r2SCAN+rVV10 predicts that V₄Cu₅O₁₂ in C2/c, No. 15 has a total magnetic moment per atom of 0.14 μ_B/atom. r²SCAN gives Mg₃Cd₂Zn₃Se₈ in Cm, No. 8 (at p = 12 GPa) an electron effective mass m* of 0.18 m0. PBEsol gives Sn2GePb in I-42d (+0.75% uniaxial strain along [001]) a density of electronic states g(E) within roughly 0.2 eV on either side of the Fermi level of 0.110 states/eV per atom, an energy relative to the unstrained structure of 0.196 meV per atom and a σ (uniaxial, tension positive) of 0.287 GPa. rev-vdW-DF2 gives AsCl3 in R-3 a lowest q = 0 optical phonon frequency ν_opt (minus sign if imaginary) of 52.87 cm-1. HSE06 gives Ga₃B₂Sb₅ in I4̄m2, No. 119 a calculated minimum vertical band gap of 0.531 eV. PET-MAD-S 1.6 (machine-learned potential) predicts that W₄GeC in P2/c, No. 13 (remark: without LO-TO splitting) has a highest phonon wavenumber at q = 0 (without LO–TO splitting) of 692 cm-1. LMBJ predicts that orthorhombic HgO has a hole effective mass m_h* harmonically averaged over directions of 1.542 m0. r²SCAN predicts that Sc4IrCu3 in I4/mmm (I4/mmm order with 42% unlike pairs) has a density of electronic states g(E) within roughly 0.4 eV on either side of the Fermi level of 0.637 states/eV per atom and an energy difference ΔE with respect to the P4/mmm ordered configuration of -14.98 meV per atom. PBEsol predicts that FeCu₂Zn in P4/mmm, No. 123 (remark: doubtful) has a volume per atom of 11.8 Å³/atom. PBEsol+DMFT predicts that Mn₂RhAuSb₂ in P4̄m2, No. 115 has a largest local d moment surviving at long times in the paramagnet of 3.907 Bohr magnetons and a max. d-shell μ_inst of 4.000 Bohr magnetons. BLYP gives A15 V₃Au ([110] axis strained uniaxially by +2%) a density of electronic states g(E) within roughly 0.2 eV on either side of the Fermi level of 1.777 states/eV per atom. AM05 gives InP₃N₄ in Cm, No. 8 a volume per atom of 13.7 Å³/atom.